DFT results

At the HSE06 on r2SCAN+rVV10 geometries level, polar orthorhombic HfO2 (space group 29) with cation-site Sr at 3.12% and compensating O vacancies on 1.56% of the O sublattice (biaxially strained (+3%) (001) film, single Hf31SrO63 SQS, coherent polarization reversal, O-crossing path through Pbcm (cation planes traversed)) shows a calculated band gap Eg (at the transition state) of 4.49 eV.
At the HSE06 level, wurtzite Al0.75Sc0.25N with P on 4.17% of the anion sites (stress-free, one quasi-random Al36Sc12P2N46 cell) (remark: this method missed its lab check) shows a calculated band gap Eg (counting any defect levels) of 3.89 eV.
At the HSE06 on r2SCAN+rVV10 geometries level, NaCl-type Al0.67Sc0.33N with Ti on 6.25% of cation sites, compensated by 2.08% cation-site vacancies (fully relaxed Al28Sc16Ti3N48 supercell, one special quasi-random structure) (remark: this method missed its lab check) shows a calculated band gap Eg (counting any defect levels) of 1.75 eV.
According to r2SCAN, ZrO2:La (12.5 cat%) in the monoclinic P21/c phase with compensating V_O on 3.12% of sites (polar-phase (001) in-plane lattice, ε∥ = 0%, this phase in its lowest-energy epitaxial orientation, single quasirandom Zr28La4O62 supercell) (remark: not checked against measurements) has a calculated band gap Eg (counting any defect levels) of 4.08 eV.
According to HSE06 on r2SCAN+rVV10 geometries, antipolar orthorhombic (Pbca) ZrO2 with Cr on 12.5% of the cation sites and compensating vacancies on 3.12% of the O sites (stress-free, one quasi-random Zr28Cr4O62 cell) (remark: not checked against measurements) has a calculated band gap Eg (counting any defect levels) of 4.22 eV.
At the HSE06 on r2SCAN+rVV10 geometries level, Hf0.5Zr0.5O2 (Pca2₁) doped with Ti at 6.25% of the cation sublattice (biaxially strained (-1%) (001) film, single Hf15Zr15Ti2O64 SQS, coherent polarization reversal, O-crossing path through Pbcm (cation planes traversed)) shows a calculated band gap Eg (at the transition state) of 4.79 eV.
According to r2SCAN, hexagonal wurtzite Al0.67Sc0.33N with a cation-site Mg fraction of 2.08% and an anion-site O fraction of 2.08% (fully relaxed Al31Sc16MgN47O supercell, one special quasi-random structure) (remark: the same calculation in HSE06 missed its lab check) has a calculated band gap Eg (counting any defect levels) of 3.81 eV.
At the HSE06 level, Hf0.5Zr0.5O2:Be (3.12 cat%) in the monoclinic P21/c phase with compensating V_O on 1.56% of sites (fully relaxed Zr16Hf15BeO63 supercell, one special quasi-random structure) (remark: not checked against measurements) shows a calculated band gap Eg (counting any defect levels) of 5.32 eV.
According to HSE06 on r2SCAN+rVV10 geometries, the 180° DW on (010) in o-ZrO2 (Pca21) (with the tetragonal pattern reversed and the polar layers shifted by half a cell, strained across the polar axis by +1.5% along a and 0% along b) (remark: not checked against measurements) has a calculated band gap Eg (of a single domain, on the supercell's k-mesh) of 5.50 eV, a calculated band gap Eg (with the walls, on the supercell's k-mesh) of 5.36 eV, a valence-band edge shift with respect to the single domain of 0.08 eV and a conduction band edge energy referenced to the single-domain conduction band edge of -0.06 eV.
According to HSE06 on r2SCAN+rVV10 geometries, wurtzite AlN with Zr on 6.25% of the cation sites and compensating vacancies on 2.08% of the cation sites (stress-free, one quasi-random Al44Zr3N48 cell, uniform polarization reversal through the layered hexagonal structure) has a calculated band gap Eg (at the transition state) of 3.99 eV.
At the PBEsol level, Hf0.5Zr0.5O2 (polar orthorhombic, Pca2_1) co-doped with La on 3.12% and Y on 3.12% of cation sites, with charge-compensating vacancies on 1.56% of the O sublattice (fully relaxed Hf15Zr15LaYO63 supercell, one special quasi-random structure) (remark: not checked against measurements) shows a calculated band gap Eg (counting any defect levels) of 3.41 eV.
At the LDA level, Al,Ta co-doped antipolar orthorhombic Pbca Hf0.5Zr0.5O2 with 6.25% Al and 6.25% Ta on the cation sites (fully relaxed Hf14Zr14Al2Ta2O64 supercell, one special quasi-random structure) (remark: not checked against measurements) shows a calculated band gap Eg (counting any defect levels) of 3.63 eV.
At the r2SCAN+rVV10 level, Hf0.5Zr0.5O2:Cr (12.5 cat%) in the monoclinic P21/c phase with compensating V_O on 3.12% of sites (fully relaxed Hf14Zr14Cr4O62 supercell, one special quasi-random structure) (remark: not checked against measurements) shows a calculated band gap Eg (counting any defect levels) of 2.01 eV.
According to HSE06 on r2SCAN+rVV10 geometries, monoclinic (P21/c) ZrO2 with Si on 6.25% of the cation sites (clamped to the polar phase's (111) plane at -2% biaxial strain, in its own lowest orientation, one quasi-random Zr30Si2O64 cell) (remark: not checked against measurements; the monoclinic phase is strongly distorted) has a calculated band gap Eg (counting any defect levels) of 5.73 eV.
At the r2SCAN+rVV10 level, Ruddlesden-Popper Sr2TiO4 with 2 La for Sr and 2 Na for Sr in 4 formula units (lowest arrangement found, stress-free, space group Cmm2) (remark: not checked against measurements) shows a calculated band gap Eg of 2.57 eV.
According to r2SCAN+rVV10, monoclinic (P21/c) HfO2 with Ti on 6.25% of the cation sites (clamped to the polar phase's (111) plane at +2% biaxial strain, in its own lowest orientation, one quasi-random Hf30Ti2O64 cell) (remark: not checked against measurements) has a calculated band gap Eg (counting any defect levels) of 3.57 eV.
At the LDA level, monoclinic (P21/c) Hf0.5Zr0.5O2 with Y on 12.5% of the cation sites and Ta on 12.5% of the cation sites (stress-free, one quasi-random Hf12Zr12Y4Ta4O64 cell) (remark: not checked against measurements) shows a calculated band gap Eg (counting any defect levels) of 3.39 eV.
According to PBEsol, tetragonal (P42/nmc) ZrO2 co-doped with 3.12 at.% Ga and 3.12 at.% Nb (cation basis) (fully relaxed Zr30GaNbO64 supercell, one special quasi-random structure) (remark: not checked against measurements) has a calculated band gap Eg (counting any defect levels) of 3.35 eV.
At the r2SCAN level, polar orthorhombic (Pca21) HfO2 with Ca on 3.12% of the cation sites and compensating vacancies on 1.56% of the O sites (clamped to the polar phase's (111) plane at -3% biaxial strain, in its own lowest orientation, one quasi-random Hf31CaO63 cell) (remark: not checked against measurements) shows a calculated band gap Eg (counting any defect levels) of 4.18 eV.
At the HSE06 on r2SCAN+rVV10 geometries level, In,Nb-codoped polar orthorhombic HfO2 (Pca2₁) with 12.5% In and 12.5% Nb on the cation sites (cell relaxed to zero stress, single Hf24In4Nb4O64 SQS, lowest-energy polarization inversion path found with no imposed uniformity, 32 f.u.) (remark: the saddle is unconfirmed) shows a calculated band gap Eg (at the transition state) of 4.93 eV.
According to HSE06 on r2SCAN+rVV10 geometries, Gd,Ta-codoped polar orthorhombic ZrO2 (Pca2₁) with 6.25% Gd and 6.25% Ta on the cation sites (fully relaxed, one Zr28Gd2Ta2O64 SQS, uniform shift-across (SA) switching path through Pbcm, O passing through the cation planes) (remark: 4f levels left out) has a calculated band gap Eg (at the transition state) of 5.23 eV.
According to HSE06 on r2SCAN+rVV10 geometries, (Mg, Ta)-codoped w-AlN with Mg on 25% and Ta on 12.5% of cation sites ((0001)-oriented film at -1% biaxial strain, single Al30Mg12Ta6N48 special quasirandom structure) (remark: this method missed its lab check) has a calculated band gap Eg (counting any defect levels) of 2.70 eV.
According to HSE06 on r2SCAN+rVV10 geometries, polar orthorhombic Hf0.5Zr0.5O2 (space group 29) with cation-site Y at 6.25% and compensating O vacancies on 1.56% of the O sublattice ((111) film, equibiaxial strain +3%, one SQS realization (Hf15Zr15Y2O63), lowest unconstrained path found for polarization switching in 32 f.u.) has a calculated band gap Eg (at the transition state) of 5.20 eV.
At the HSE06 on r2SCAN+rVV10 geometries level, bilayer WSe2 on monolayer MoSe2 with the bottom-to-top stacking sequence AbA/CaC/AcA (anion positions in capital letters, lowest plane first, strained to remove the lattice mismatch) (remark: not checked against measurements) shows a calculated band gap Eg of 1.57 eV.